DFT results

1. NdTlS2 (R-3m), (11-20) surface, 4.1 Å film: PBEsol+SOC net magnetic moment μ 0.7 μB/atom
2. Fe2Rh3Au3Al4 (I4/mmm): r²SCAN net magnetic moment μ 0.6 μB/atom
3. CsCl-type NpAs (Pm-3m): GGA-PBEsol net magnetic moment μ 1.9 μB/atom
4. I12Nb2TiZr (C2/m): r²SCAN+D3(BJ) (remark: doubtful) net magnetic moment μ 0.1 μB/atom
5. CrPd4 (I4/m), (0 0 1) slab, 3.9 Å thin film: r²SCAN+SOC (remark: not the ground state) net magnetic moment μ 0.7 μB/atom
6. Co4Fe8GeSi3 (P-43m): r²SCAN net magnetic moment μ 1.4 μB/atom
7. Fe3Ni (R-3m), (0001) slab, 4.0 Å thin film: HISS net magnetic moment μ 2.5 μB/atom
8. RuSn (Cmmm): HSE net magnetic moment μ 0.4 μB/atom
9. NiO2Pt, (11-20) thin film, around 7 Å in thickness, indices relative to the ordered structure's axes: GGA-PBEsol (remark: not the ground state) net magnetic moment μ 0.2 μB/atom
10. F6InMoZn (P312): r²SCAN net magnetic moment μ 0.3 μB/atom
11. GdCoSi3 (I4mm): HSE net magnetic moment μ 1.4 μB/atom
12. Eu2O2S (P-3m1), (11-20) surface, 7.7 Å film: HSE net magnetic moment μ 2.4 μB/atom
13. Cu2NiRh (C2/m), (0 1 0) slab, 3.8 Å thin film: BLYP net magnetic moment μ 0.3 μB/atom
14. HoPtSi (Pnma): HSE net magnetic moment μ 1.4 μB/atom
15. EuKNaNbO5 (P4/nmm), (1 0 0) slab, 5.6 Å thin film: GGA-PBEsol net magnetic moment μ 0.7 μB/atom
16. BrCoSe (Pmmn), two-dimensional structure, 2-layer stack: TASK net magnetic moment μ 0.0 μB/atom
17. O4PuSr (R-3m): MS-B86bl net magnetic moment μ 0.3 μB/atom
18. Co4NiPt3 (Immm), (0 1 0) slab, 3.7 Å thin film: GGA-PBEsol net magnetic moment μ 1.2 μB/atom
19. Cu3TaNbO8 (P1): AM05 (remark: not the ground state) net magnetic moment μ 0.1 μB/atom
20. Ni3Pt2Y (P6/mmm): HSE (remark: doubtful: the run may have ended in a false, metastable or unconverged electronic or spin state) net magnetic moment μ 0.4 μB/atom
21. Co2FePt (I-4m2), (1 0 0) slab, 5.4 Å thin film: HSE net magnetic moment μ 1.9 μB/atom
22. Mn4FeNi5 (P4/mmm): GGA-PBEsol net magnetic moment μ 2.1 μB/atom
23. FeMnNi3Pt3 (Pmmm): r²SCAN net magnetic moment μ 1.3 μB/atom
24. GeLaTi (P4/nmm), (1 0 0) slab, 8.2 Å thin film: r²SCAN net magnetic moment μ 0.3 μB/atom